Computed values

formula; space group; case; method; remark; result
Co2SSb2O; Pm; +1.5% equibiaxial strain in (010); GGA-PBE; doubtful; electronic DOS in a window of about ±0.2 eV centered on the Fermi energy 0.255 states/eV per atom
LiTl3Ga3Bi; P4mm; [110]–[001] shear strain: +3.6%; r²SCAN; -; electronic DOS in a window of about ±0.2 eV centered on the Fermi energy 0.238 states/eV per atom
ZrTiC; R3m; -; vdW-DF; -; "electronic DOS in a window of about ±0.2 eV centered on the Fermi energy 0.584 states/eV per atom; ⟨vF⟩ 3.087 10⁵ m/s"
AlZrCN; P4/mmm; +0.75% biaxial strain in the (001) plane; DFT-LDA; -; electronic DOS in a window of about ±0.2 eV centered on the Fermi energy 0.252 states/eV per atom
CuTaSe3; Amm2; -; r²SCAN; -; electronic DOS in a window of about ±0.2 eV centered on the Fermi energy 0.456 states/eV per atom
TaMoN2; P-3m1; -; GGA-PBE; -; "electronic DOS in a window of about ±0.2 eV centered on the Fermi energy 0.408 states/eV per atom; ⟨vF⟩ 6.025 10⁵ m/s"
L12 Fe3Ni; Pm-3m; -; GGA-PBEsol; -; "electronic DOS in a window of about ±0.2 eV centered on the Fermi energy 1.415 states/eV per atom; ⟨vF⟩ 2.595 10⁵ m/s; free-carrier plasma energy averaged over all directions 5.854 eV; ρ0λ averaged over transport directions 5.562 10⁻¹⁶ Ω m²"
NbReS2Se2; P-6m2; -2% uniaxial strain along [1-100]; r2SCAN+D3(BJ); -; "electronic DOS in a window of about ±0.2 eV centered on the Fermi energy 0.658 states/eV per atom; energy relative to the unstrained structure 2.183 meV per atom; stress along the uniaxial loading direction (positive for tension) -2.034 GPa"
corundum-type titanium(III) oxide; -; keeping the Fe2O3 lattice; GGA-PBE; doubtful; electronic DOS in a window of about ±0.2 eV centered on the Fermi energy 0.402 states/eV per atom
Ir2Cu; I4/mcm; (001) plane strained biaxially by +2%, remaining dimensions unchanged; GGA-PBE; -; electronic DOS in a window of about ±0.2 eV centered on the Fermi energy 1.326 states/eV per atom
Mo6IrPt; Pm-3; -; GGA-PBE; -; electronic DOS in a window of about ±0.2 eV centered on the Fermi energy 1.210 states/eV per atom
KBSe2; Cm; P = 5 GPa; GGA-PBEsol; -; "electronic DOS in a window of about ±0.2 eV centered on the Fermi energy 0.349 states/eV per atom; ⟨vF⟩ 3.917 10⁵ m/s"
KNaFe4As4; Cmmm; nonmagnetic calculation; GGA-PBE; -; "electronic DOS in a window of about ±0.2 eV centered on the Fermi energy 1.082 states/eV per atom; relative energy vs. the run started from ferromagnetic order 41.00 meV per Fe atom"
PbSiSb2; R3m; P = 1 GPa; SCAN; doubtful: the k-mesh, or the interpolation on it, may be too coarse; electronic DOS in a window of about ±0.2 eV centered on the Fermi energy 0.356 states/eV per atom
Fe2CoPd; P4/mmm; -; GGA-PBEsol; -; "electronic DOS in a window of about ±0.2 eV centered on the Fermi energy 0.971 states/eV per atom; ⟨vF⟩ 3.606 10⁵ m/s; spin polarization near EF -64.49 %; largest atomic spin magnetic moment 2.710 Bohr magnetons"
Tl2OsCl3Br3; Fmm2; +2.4% equibiaxial strain in (001); GGA-PBEsol; -; "electronic DOS in a window of about ±0.2 eV centered on the Fermi energy 0.504 states/eV per atom; spin polarization near EF -95.31 %; largest atomic spin magnetic moment 1.251 Bohr magnetons; energy relative to the unstrained structure 1.915 meV per atom; average in-plane stress (tensile positive) 0.505 GPa"
stannite-type copper manganese tin selenide; -; -; GGA-PBEsol; -; "electronic DOS in a window of about ±0.2 eV centered on the Fermi energy 0.178 states/eV per atom; spin polarization near EF 8.95 %; largest atomic spin magnetic moment 4.684 Bohr magnetons"
NiAs-type molybdenum mononitride; P6_3/mmc; +1.5% strain applied along the [0001] axis; GGA-PBEsol; -; "electronic DOS in a window of about ±0.2 eV centered on the Fermi energy 0.489 states/eV per atom; ⟨vF⟩ 6.900 10⁵ m/s; stress along the uniaxial loading direction (positive for tension) 10.35 GPa"
SnHgSeTe; Pmm2; +4.5% strain along [010], no Poisson relaxation; PBE+SOC; -; "electronic DOS in a window of about ±0.2 eV centered on the Fermi energy 0.175 states/eV per atom; ⟨vF⟩ 5.786 10⁵ m/s; energy relative to the unstrained structure 15.49 meV per atom; stress along the uniaxial loading direction (positive for tension) 3.307 GPa"
LaAg2; P6/mmm; -; AM05; -; "electronic DOS in a window of about ±0.2 eV centered on the Fermi energy 0.903 states/eV per atom; ⟨vF⟩ 4.113 10⁵ m/s"
B20 nickel monosilicide; -; -; LDA (VWN); -; electronic DOS in a window of about ±0.2 eV centered on the Fermi energy 0.341 states/eV per atom
MgAg2; Fd-3m; keeping the MgCu2 lattice; GGA-PBE; -; electronic DOS in a window of about ±0.2 eV centered on the Fermi energy 0.422 states/eV per atom
HfPtSe2Te2; P2/m; -; r²SCAN; doubtful; electronic DOS in a window of about ±0.2 eV centered on the Fermi energy 0.179 states/eV per atom
gold (Au); -; -; PW91; -; "electronic DOS in a window of about ±0.2 eV centered on the Fermi energy 0.281 states/eV per atom; ⟨vF⟩ 13.48 10⁵ m/s"
TiSeTe; -; sheet; GGA-PBE; -; "electronic DOS in a window of about ±0.2 eV centered on the Fermi energy 0.429 states/eV per atom; average in-plane Young's modulus of the sheet 47.23 N/m"
SrPtZnGa; R3m; -; r²SCAN; -; "electronic DOS in a window of about ±0.2 eV centered on the Fermi energy 0.412 states/eV per atom; ⟨vF⟩ 6.532 10⁵ m/s"
In2AsAl2N5; R3m; -; GGA-PBEsol; -; electronic DOS in a window of about ±0.2 eV centered on the Fermi energy 0.086 states/eV per atom
ordered Hf0.25Ti0.75Si; Pm; +1.5% equibiaxial strain in (001); GGA-PBE; -; "electronic DOS in a window of about ±0.2 eV centered on the Fermi energy 0.310 states/eV per atom; energy relative to the unstrained structure 5.562 meV per atom; average in-plane stress (tensile positive) 3.955 GPa"
CoPd2NiGe4; Pm; -; r2SCAN+rVV10; -; electronic DOS in a window of about ±0.2 eV centered on the Fermi energy 0.300 states/eV per atom
InSe; P63/mmc; started as wurtzite; PBE+D3; -; "electronic DOS in a window of about ±0.2 eV centered on the Fermi energy 0.516 states/eV per atom; ⟨vF⟩ 5.963 10⁵ m/s; stiffness matrix element C11 35.14 GPa; stiffness matrix element C12 50.50 GPa; stiffness matrix element C13 23.11 GPa; stiffness matrix element C33 96.02 GPa"
KCaWNbO6; F-43m; at 10 GPa; LAK; -; electronic DOS in a window of about ±0.2 eV centered on the Fermi energy 0.227 states/eV per atom
W2Ti2Si3Ge; Pmm2; +2% equibiaxial strain in (010); GGA-PBE; -; electronic DOS in a window of about ±0.2 eV centered on the Fermi energy 0.440 states/eV per atom